zirconium tungsten niobium carbide (ZrW$_2$NbC$_4$) in No. 12 by r²SCAN => density 11.12 g/cm³
La2Co2ZnCd in P-3m1 by r²SCAN (remark: doubtful: a missing or small moment may come from starting with too little spin, or none) => density 7.282 g/cm³, mean distance to the nearest neighbour 2.731 Å, lattice constant a 4.356 Å, lattice constant c 15.92 Å, mean distance from the Co site to its 3 nearest neighbours 2.515 Å
Rb2MgBr2Cl2 in I4/mmm by HSE => density 3.221 g/cm³, mean distance to the nearest neighbour 2.842 Å, lattice constant a 5.059 Å, lattice constant c 17.16 Å, mean distance from the Rb site to its 9 nearest neighbours 3.530 Å
CaRh3Si2 in P6/mmm by r²SCAN => density 6.975 g/cm³, mean distance to the nearest neighbour 2.542 Å, lattice constant a 5.580 Å, lattice constant c 3.575 Å, mean distance from the Si site to its 6 nearest neighbours 2.406 Å
intermetallic Ru$_2$AgCu$_4$ in No. 160 by r²SCAN => density 10.22 g/cm³, mean distance to the nearest neighbour 2.566 Å, lattice constant a 2.642 Å, lattice constant c 45.48 Å, mean distance from the Ru site to its 12 nearest neighbours 2.667 Å
intermetallic MgIrLi$_2$ in No. 123 by GGA-PBEsol => density 6.514 g/cm³, mean distance to the nearest neighbour 2.663 Å, lattice constant a 3.766 Å, shortest distance from Ir to another atom 2.663 Å
SrVF6 in R-3m by GGA-PBEsol => density 4.166 g/cm³, mean distance to the nearest neighbour 1.943 Å, lattice constant a 7.126 Å, lattice constant c 6.868 Å, mean distance from the V site to its 6 nearest neighbours 1.843 Å
ordered Cs$_{0.5}$Li$_{1.5}$S in No. 115 by GGA-PBEsol => density 2.600 g/cm³, mean distance to the nearest neighbour 2.764 Å, lattice constant a 4.594 Å, lattice constant c 6.592 Å, mean distance from the Li site to its 4 nearest neighbours 2.764 Å
AgCuAuI2Br2 in Ama2 by r²SCAN => density 5.979 g/cm³, mean distance to the nearest neighbour 2.582 Å, lattice constant a 8.199 Å, lattice constant b 8.547 Å, lattice constant c 12.40 Å
copper molybdenum fluoride (CuMoF$_6$) in No. 148 by GGA-PBEsol => density 4.294 g/cm³, mean distance to the nearest neighbour 1.937 Å, lattice constant a 5.117 Å, lattice constant c 13.99 Å, mean distance from the Cu site to its 6 nearest neighbours 2.080 Å
tantalum niobium molybdenum carbide (TaNb$_2$MoC$_4$) in No. 1, atomic ordering with Cm symmetry by r²SCAN => density 9.625 g/cm³, mean distance to the nearest neighbour 2.194 Å
ordered In$_{0.25}$Ga$_{0.5}$Al$_{0.25}$P in No. 82 by HSE => density 3.902 g/cm³, mean distance to the nearest neighbour 2.387 Å, lattice constant a 5.570 Å, lattice constant c 11.11 Å, mean distance from the P site to its 4 nearest neighbours 2.412 Å
Gd2Pt5Si2 in P4/mmm by GGA-PBEsol => density 14.61 g/cm³, mean distance to the nearest neighbour 2.587 Å, lattice constant a 4.137 Å, lattice constant c 8.941 Å, mean distance from the Gd site to its first shell of neighbours 3.059 Å
Te$_3$Bi$_4$ in No. 166 by r2SCAN+D3(BJ) => density 8.258 g/cm³, mean distance to the nearest neighbour 3.089 Å, lattice constant a 4.442 Å, lattice constant c 86.04 Å, mean distance from the Bi site to its first shell of neighbours 3.125 Å [experiment: Te3Bi4 (pilsenite, R-3m): density 8.45 g/cm³]
cadmium hafnium fluoride (CdHfF$_6$) in No. 143 by GGA-PBEsol => density 5.060 g/cm³, mean distance to the nearest neighbour 2.019 Å, lattice constant a 5.659 Å, lattice constant c 14.38 Å
ordered Rb$_2$Na$_{0.5}$Li$_{0.5}$BP$_2$ in No. 8 by r²SCAN => density 2.545 g/cm³, mean distance to the nearest neighbour 2.436 Å, lattice constant a 12.34 Å, lattice constant b 5.115 Å, lattice constant c 12.23 Å, β of the conventional cell 119.1 °
C$_3$H$_6$N$_{10}$Te$_3$ in No. 1, at 2 GPa by r2SCAN+D3(BJ) => density 3.607 g/cm³, mean distance to the nearest neighbour 1.354 Å, mean distance from the Te site to its first shell of neighbours 2.185 Å
barium platinum boride (BaPt$_2$B$_2$) in No. 139 by r²SCAN => density 10.27 g/cm³, mean distance to the nearest neighbour 2.423 Å, lattice constant a 3.819 Å, lattice constant c 12.18 Å, mean distance from the Pt site to its 4 nearest neighbours 2.195 Å
AgH$_4$WNTe$_4$ in No. 82 by HSE06+D3 => density 5.712 g/cm³, mean distance to the nearest neighbour 1.872 Å, lattice constant a 8.828 Å, lattice constant c 6.119 Å, mean distance from the Te site to its first shell of neighbours 2.539 Å
ScHfTi5Nb in Amm2 by r²SCAN => density 6.150 g/cm³, mean distance to the nearest neighbour 2.849 Å, lattice constant a 4.693 Å, lattice constant b 6.233 Å, lattice constant c 10.26 Å, mean distance from the Nb site to its 12 nearest neighbours 3.007 Å
GdSbO4 in I41/a by GGA-PBEsol => density 7.424 g/cm³, mean distance to the nearest neighbour 1.982 Å, lattice constant a 5.247 Å, lattice constant c 11.15 Å, mean distance from the Sb site to its 4 nearest neighbours 1.909 Å
vacancy-ordered double perovskite Cs2PtBr6 in Fm-3m by GGA-PBEsol => density 5.220 g/cm³, mean distance to the nearest neighbour 2.761 Å, lattice constant a 10.62 Å, mean distance from the Pt site to its 6 nearest neighbours 2.476 Å [experiment: a = 10.63 Å (K2PtCl6 type, cubic, X-ray powder diffraction)]
CdWSe4 in P2/c by GGA-PBEsol => density 7.043 g/cm³, mean distance to the nearest neighbour 2.460 Å, lattice constant a 5.933 Å, lattice constant b 7.734 Å, lattice constant c 6.293 Å, β of the conventional cell 91.78 °
TaVCN in No. 166 by r²SCAN => density 10.73 g/cm³, mean distance to the nearest neighbour 2.115 Å, lattice constant a 3.048 Å, lattice constant c 29.75 Å, mean distance from the V site to its 6 nearest neighbours 2.109 Å
ordered Sr$_{0.5}$Ca$_{0.5}$Sn$_{0.5}$Ge$_{0.5}$Se$_2$ in No. 2 by HSE => density 4.751 g/cm³, mean distance to the nearest neighbour 2.837 Å, lattice constant a 8.488 Å, lattice constant b 8.609 Å, lattice constant c 11.25 Å
SnMo3SSe7 in P3m1 by rVV10 => density 6.186 g/cm³, mean distance to the nearest neighbour 2.623 Å, lattice constant a 3.400 Å, lattice constant c 26.58 Å, mean distance from the Sn site to its 6 nearest neighbours 2.823 Å
ordered PbZnSe$_{0.5}$Te$_{1.5}$ in No. 25 by r²SCAN => density 7.476 g/cm³, mean distance to the nearest neighbour 2.860 Å, lattice constant a 4.167 Å, lattice constant b 6.206 Å, lattice constant c 8.649 Å, mean distance from the Zn site to its 6 nearest neighbours 2.912 Å
intermetallic Nb$_2$PtCo$_3$ in No. 166 by r²SCAN => density 11.48 g/cm³, mean distance to the nearest neighbour 2.533 Å, lattice constant a 4.773 Å, lattice constant c 12.26 Å, mean distance from the Pt site to its 6 nearest neighbours 2.465 Å
ordered CdS$_{0.4}$Se$_{0.4}$Te$_{0.2}$ in No. 1, ordered Cm structure with 47% unlike-atom pairs by GGA-PBEsol => density 6.809 g/cm³, mean distance to the nearest neighbour 2.693 Å
InGa3As2Bi2 in Pmm2 by r²SCAN => density 6.471 g/cm³, mean distance to the nearest neighbour 2.591 Å, lattice constant a 4.324 Å, lattice constant b 8.604 Å, lattice constant c 6.151 Å, mean distance from the Bi site to its 4 nearest neighbours 2.738 Å
intermetallic Cu$_5$Ir in No. 38 by GGA-PBEsol => density 11.82 g/cm³, mean distance to the nearest neighbour 2.514 Å, lattice constant a 4.220 Å, lattice constant b 2.575 Å, lattice constant c 13.18 Å, mean distance from the Cu site to its 12 nearest neighbours 2.563 Å
iron germanide (Fe$_3$Ge) in No. 221 by GGA-PBEsol => density 8.663 g/cm³, mean distance to the nearest neighbour 2.534 Å, lattice constant a 3.584 Å, mean distance from the Fe site to its 12 nearest neighbours 2.534 Å [experiment: a = 3.66 Å (cubic L1_2 (ε1))]